DFT results

Crystal, Case, Theory, Remark, N–H separation at charge state 0 [Å], "Harmonic N-H bond-stretching frequency, q = 0 [cm^-1]", "Anharmonic N-H stretch vibration wavenumber, q = 0 [cm^-1]", Harmonic ν̃(N–D) for defect charge 0 [cm^-1], "Anharmonic N-D stretching frequency, charge state 0 [cm^-1]"
N dangling bond (backed by three Ga) with added H near the interface of SiO2 on GaN(1-100), 1.0 Å into the GaN from interface 1, r2SCAN meta-GGA, one site in one model; this method missed its lab check, 1.023, 3424, 3278, 2502, 2423